Calculated properties

formula; symmetry; system; functional; result
Ag2RuBr6; -; neutral V_Ru in a sheet, 36 atoms/cell; r²SCAN; largest spin moment on one atom 1.183 μB
Mg3Y2Co2; Cmmm; (100) face, 9.3 Å thick film; PBEsol; work function 3.4 eV
γ-Nb4N3; I4/mmm; Co_Nb (4-fold site), 5% Co-doped; r²SCAN; "lattice constant a 4.382 Å; lattice constant c 8.596 Å; mean distance from the doped site to its 4 nearest neighbours 2.120 Å; change in volume per atom -0.857 %"
CuAg2TaSSe3; Cm; -; r²SCAN; volume 27 Å³/atom